Calculated properties

Formula & Case & Method & Remark & Result \\
\hline
amorphous MoO3 with 4.1 OH per nm² (a model of molybdenum's native oxide) & reaction O-[C4H12NSi]* + Hf(NMe2)4 → O-Hf(NMe2)3* + [C4H12NSi]NMe2 (Hf(NMe2)4 = tetrakis(dimethylamido)hafnium) at a full inhibitor layer of bis(dimethylamino)dimethylsilane (bound by SiMe2(NMe2)2 + H* → SiC4H12N* + C2H7N; 2.0 per nm²), less one molecule per cell,, 1.46 nm² cell, gas at 10 Pa & transition-state theory on rev-vdW-DF2//r²SCAN+rVV10 & not checked against measurements; a structure isn't fully relaxed; from a constrained structure, not a true saddle; its electronic state is in doubt; may be too low, as electrons probably enter the slab's coarsely sampled conduction band; one patch of a glass that a learned potential made; other bonds change too; the separated products may be too high; with estimated vibrations & log10(r_net / s⁻¹) per site at 150 °C, competing reactions neglected -9.5; log10(r_net / s⁻¹) per site at 250 °C, competing reactions neglected -7.2; log10(r_net / s⁻¹) per site at 350 °C, competing reactions neglected -6.5 \\
bare TiN(100) slab & reaction Co(CO)3(NO) → Co(CO)3* + NO*, 1.16 nm² cell & r²SCAN+rVV10 & this method missed its lab check on barriers; its electronic state is in doubt; the adsorbed molecule has a nearly broken bond; the saddle may be that of another motion & ETS − EIS, with the adsorbed state as initial state (IS) 1.34 eV \\
non-crystalline SiO₂ with 4.1 surface OH groups per square nanometer & reaction CCTBA → Co2(CO)5(C6H10)* + CO (CCTBA = dicobalt hexacarbonyl tert-butylacetylene) at a full inhibitor layer of (dimethylamino)trimethylsilane (bound by SiMe3(NMe2) + H* → SiC3H9* + C2H7N; 2.8 per nm²), less one molecule per cell,, 1.45 nm² cell, gas at 10 Pa & transition-state theory on optB88-vdW//r²SCAN+rVV10 & not checked against measurements; from a constrained structure, not a true saddle; one patch of a glass that a learned potential made; the slab has a lower form; with estimated vibrations & Arrhenius Ea of the reaction from the adsorbed state at 250 °C 1.50 eV; decadic logarithm of the rate coefficient in s⁻¹ for reaction out of the adsorbed state at 250 °C 0.2; log10 of the rate constant of the reverse reaction in s⁻¹ at 250 °C 11.5; log10 γ (γ = reaction probability per collision) at 250 °C -8.4 \\
clean (110) facet of W & reaction [C8H17S]* + HfCl4 → Cl* + [C8H17S]HfCl3* at a full inhibitor layer of 1-octanethiol (bound by OctSH → C8H17S* + ½ H2; 6.1 per nm²), less one molecule per cell,, 1.48 nm² cell, gas at 10 Pa & transition-state theory on r²SCAN+rVV10 & not checked against measurements; from a constrained structure, not a true saddle; the product can fall back, so it assumes a further step that takes 1 s; the top may be a constrained point on the way into the layer; with estimated vibrations & log10(r_net / s⁻¹) per site at 150 °C, competing reactions neglected -15.4; log10(r_net / s⁻¹) per site at 250 °C, competing reactions neglected -13.8; log10(r_net / s⁻¹) per site at 350 °C, competing reactions neglected -13.8 \\
F-terminated amorphous HfO₂ (6.7 F nm⁻²) & reaction F* + Hf(NMe2)4 → NMe2* + HfF(NMe2)3 (Hf(NMe2)4 = tetrakis(dimethylamido)hafnium), 1.19 nm² cell & r²SCAN+rVV10 & crowded by its periodic images; one patch of a glass that a learned potential made; the slab has a lower form & dTS(Hf–F) of the bond formed in the reaction 2.08 Å; dTS(N–Hf) of the bond formed in the reaction 2.12 Å; Hf–N separation at the saddle point for the bond that breaks 3.01 Å; lower bound on the saddle-point imaginary frequency 61 cm^-1 \\
Si(110), with one H on each top Si atom & reaction Si-H* + HfCl4 → Si-HfCl3* + HCl, 1.25 nm² cell & r²SCAN+rVV10 & not checked against measurements & reaction energy from the separated reactants to the adsorbed products 1.42 eV; energy of the separated products relative to the separated reactants 1.62 eV; by-product desorption energy 0.20 eV \\
clean (110) facet of Mo & reaction Mo(CO)6 → Mo(CO)5* + CO* at a full inhibitor layer of N,N-dimethylaniline (bound by PhNMe2 → C8H10N* + ½ H2; 2.0 per nm²), less one molecule per cell,, 1.54 nm² cell & rev-vdW-DF2//r²SCAN+rVV10 & not checked against measurements & reaction energy from the separated reactants to the adsorbed products -5.17 eV \\
β-Si₃N₄(0001) with Si-H and NH surface densities of 6.0 and 6.0 nm⁻² & reaction Si-H* + Hf(NMe2)4 → Si-NMe2* + HfH(NMe2)3 (Hf(NMe2)4 = tetrakis(dimethylamido)hafnium), 1.50 nm² cell & optB88-vdW//r²SCAN+rVV10 & r2SCAN+rVV10 missed its lab check on barriers & ETS − EIS, with the adsorbed state as initial state (IS) 1.35 eV; ETS − E(separated reactants) 0.39 eV \\